With r²SCAN, we obtain for a Ga dangling bond (backed by two As and one O) with added NH2 near the interface of Al2O3 on Ga-terminated GaAs(001) (0.7 Å below interface 1 on the GaAs side, top Al2O3/cation-terminated GaAs(001) interface) (remark: one site in one model; shallow levels aren't counted; a lower structure may be missing; the passivant also bonds to other atoms) a defect charge q stable over the whole GaAs bandgap of 0.00 e. With r²SCAN, we obtain for a complex of a substitutional Ga impurity at the Zr site and a substitutional Ga impurity at the Zr site in monoclinic zirconia (defect charge of -2) a QTAIM charge of a single Zr atom 4.2 Å away from the defect centre of 2.65 e and a QTAIM charge of a single O atom 4.4 Å away from the defect centre of -1.32 e. Calculations on the reaction Co(iPr-dad)2* → Co(CH3CH(CH3)NCHCNCH(CH3)CH3)(iPr-dad)* + H* on Co/Si-terminated CoSi(100) precovered with 2.6 CH3 per nm² (1.56 nm² cell, iPr-dad: 1,4-diisopropyl-1,4-diazabutadiene) with optB88-vdW//rev-vdW-DF2 (remark: the same calculation in rev-vdW-DF2 missed its lab check on clean surfaces' barriers) yield a ΔEa,app (covered − clean), with gas-phase reference states of 0.17 eV. With HISS, we obtain for a complex of a substitutional Se impurity at the As site and the As vacancy in zinc-blende gallium arsenide (No. 216) (spin-polarized, total moment 1 μB at charge state +1 and 0 μB at charge state 0) (remark: one charge is never the lowest (negative U); such values missed their lab check) an energy released on relaxing charge state 0 from the equilibrium geometry of charge state +1 to its own of 0.48 eV. With HSE, we obtain for a complex of a substitutional B impurity at the Mg site and a substitutional Li impurity at the Mg site in magnesium oxide (No. 225) (+1 charge state, S = 1/2, symmetry close to Cs) (remark: HSE06, which gave the structure, may spread the hole too far) a total spin population on the B atoms of 0.00 electrons, a total spin population on the Li atoms of 0.00 electrons, a total spin population on the Mg atoms of -0.02 electrons and a total spin population on the O atoms of 1.02 electrons. Calculations on the gas-phase dissociative ionization e⁻ + Co(CO)(NO)(py) → Co(CO)(py) + NO⁺ + 2 e⁻ (py: pyridine) with ωB97M-V//ωB97X-D3(BJ) (remark: not checked against measurements; spin-contaminated) yield a thermochemical threshold Eth(0 K) of 10.94 eV. With HSE06-D3(BJ) on r2SCAN+rVV10 geometries, we obtain for a lone Br atom on free-standing monolayer h-BN with a four-atom defect hole consisting of one N site and its three neighbouring sites (remark: r2SCAN+rVV10 missed the one such barrier measured; bonds of the sheet break open; the top is no saddle, but the path's highest minimum; a trap on the path costs more to leave; only between two bound sites, not for getting free; leaving the opening costs more; partly strain, at r2SCAN+rVV10's lattice constant) an energy barrier for passing through the sheet from the landing site of 0.00 eV. With r2SCAN+rVV10 on r2SCAN geometries, we obtain for one impact of a neutral 25 eV Ar atom on unterminated amorphous InGaZnO4 (incidence along the surface normal, lateral distance 0.86 Å to the O atom 2.0 Å below the top and 1.02 Å to the Zn atom 2.0 Å below the top, slab temperature 0 K) (remark: not checked against measurements; one trajectory, not a mean; a learned potential made the glass) a ΔE from the pre-impact slab and free projectile to the relaxed slab and everything that left it, at rest of 1.43 eV. Calculations on a substitutional Y impurity at the Ta site in tantalum carbide (No. 225) (rich limits from the elemental reference phases or the onset of spontaneous vacancy formation, neglecting secondary compound phases) with r²SCAN (remark: not checked against measurements) yield a heat of solution of bulk yttrium at the Ta-rich limit of -0.35 eV and a heat of solution of bulk yttrium at the C-rich limit of -0.98 eV. With PBEsol on HSE06 geometries, we obtain for a complex of a substitutional Pt atom and a substitutional Se atom in diamond cubic silicon (charge +1, spin 1/2, about C1 symmetry, nucleus: Si with 4 Si at 2.35 to 2.38 Å, 3.85 Å from the atom with the most spin) (remark: sensitive to the k-mesh; rough, as it's sensitive to the k-mesh; the isotropic part lacks core polarization) an isotropic hyperfine interaction with the ²⁹Si nucleus of -16.5 MHz and an anisotropic HF interaction constant b for ²⁹Si (defined by A∥ = a + 2b) of -2.83 MHz. Calculations on a complex of a substitutional Al atom and a substitutional Bi atom in diamond-cubic germanium (No. 227) (at the measured lattice, charge 0, C3v symmetry, local vibrational mode: the highest of 2, 2-fold degenerate) with RPBE yield an ω_harm (64-site cell, 1 k-point) of 407 1/cm. With HISS, we obtain for H interstitial defect in the vicinity of the orthorhombic Hf0.5Zr0.5O2(100)/a-Al2O3 interface (at a depth of 6.4 Å inside orthorhombic Hf0.5Zr0.5O2 measured from interface 1, with 1 O bond(s) in the +1 charge state and 1 Hf plus 2 Zr bonds in the -1 charge state) (remark: one site in one model; the same calculation in HSE06 missed its lab check) a position of the +1/-1 level above the valence-band top of orthorhombic Hf0.5Zr0.5O2 of 4.54 eV. With r2SCAN+rVV10, we obtain for the reaction C2H5* → C2H5(g) (desorption of a radical) at a surface Ga atom on otherwise bare GaP(110) (an adjacent P free of adsorbates, cell area 1.25 nm²) (remark: not checked against measurements) a desorption reaction energy of 1.09 eV. With HSE, we obtain for an O atom (bonded to 3 Al at 1.77 to 1.80 Å; 2.5 Å from the defect's centre; 3.7 Å into the amorphous Al2O3 from the interface) at interstitial O (charge -2; 2.8 Å into the amorphous Al2O3 from the interface) in a stack of amorphous InGa3Zn2O8 capped with amorphous Al2O3 (remark: one small model of the interface; includes a wider rearrangement of the stack) a q_O (IAO, ground state) of -0.90 e. With optB88-vdW//rev-vdW-DF2, we obtain for the reaction RuCp2* → Ru(Cp)* + (Cp)* on Ru(10-15) precovered with 8.9 O per nm² (surface cell area 1.69 nm²) (remark: the same calculation in rev-vdW-DF2 missed its lab check on clean surfaces' barriers; the layer rearranges into a higher form than its reference, and a lower one may exist; an adsorbate's ring lies on the surface, and has nearly left its metal; the layer has a lower arrangement that the search missed; the search may have missed a lower arrangement of the layer) an activation barrier relative to the adsorbed reactant of 0.40 eV. With ωB97M-V/SMD//B3LYP-D4, we obtain for the Ge-Ge bond of the SiGe cluster model Ge(SiH3)2(OH)-GeH3 undergoing oxidation by peroxyacetic acid in aqueous solution (one-step oxidation pathway at c_etchant = 1 M, model with 3 additional explicit H₂O) (remark: this method missed its lab check) an electronic energy of the transition state relative to the separated reactants (2 Ge-O bonds form, Ge-Ge breaks, O-O breaks and H transfer) of 63.6 kJ/mol.